Simulation summary

compound, space group, case, theory, remark, result
CoLaN3, P4bm, temperature: 300, Boltzmann equation in r2SCAN, "without scattering by electrons or spins; metallic, and in good metals electrons carry most of the heat; the lattice part leaves out scattering by electrons, so may be too high", "directionally averaged lattice contribution to the thermal conductivity at 300 K (DFT, r2SCAN) 2.7 W/(m·K); lattice thermal conductivity along the least conductive direction at 300 K (BTE, r2SCAN) 1.49 W/(m·K); κ_ph anisotropy ratio (max/min, 300 K, r2SCAN-BTE) 2.35"
Ga4Cr2O9, P-3c1, temperature: 300, Boltzmann equation in r2SCAN, without scattering by spins, "directionally averaged lattice contribution to the thermal conductivity at 300 K (DFT, r2SCAN) 13.5 W/(m·K); lattice thermal conductivity along the least conductive direction at 300 K (BTE, r2SCAN) 13.12 W/(m·K); κ_ph anisotropy ratio (max/min, 300 K, r2SCAN-BTE) 1.09"
ordered Mg0.5Cd0.5Se, P-4m2, temperature: 300, Boltzmann equation in r2SCAN, -, "directionally averaged lattice contribution to the thermal conductivity at 300 K (DFT, r2SCAN) 7.59 W/(m·K); lattice thermal conductivity along the least conductive direction at 300 K (BTE, r2SCAN) 6.66 W/(m·K); κ_ph anisotropy ratio (max/min, 300 K, r2SCAN-BTE) 1.21; average frequency-normalised phonon linewidth at 300 K (Boltzmann transport, r2SCAN) 1.11 %; relative coherence contribution to the lattice thermal conductivity at 300 K (BTE, r2SCAN) 0.78 %"
ordered Mg0.5Zn0.5S, Pna21, temperature: 300, Boltzmann equation in r2SCAN, -, "directionally averaged lattice contribution to the thermal conductivity at 300 K (DFT, r2SCAN) 12.6 W/(m·K); lattice thermal conductivity along the least conductive direction at 300 K (BTE, r2SCAN) 11.75 W/(m·K); κ_ph anisotropy ratio (max/min, 300 K, r2SCAN-BTE) 1.17; average frequency-normalised phonon linewidth at 300 K (Boltzmann transport, r2SCAN) 1.00 %; relative coherence contribution to the lattice thermal conductivity at 300 K (BTE, r2SCAN) 1.00 %"